First-principles data

Calculations on SiI2N(C(CH3)(NCH3))(CH3)* on NiSi(111) (Ni/Si termination) with rev-vdW-DF2 (remark: some starts fell apart, so it may be short-lived) yield a net Bader charge on the adsorbate of -1.44 e, a work function change on adsorption (one adsorbate per 1.16 nm²) of -0.44 eV and a highest harmonic wavenumber of the adsorbate of 3019 cm-1.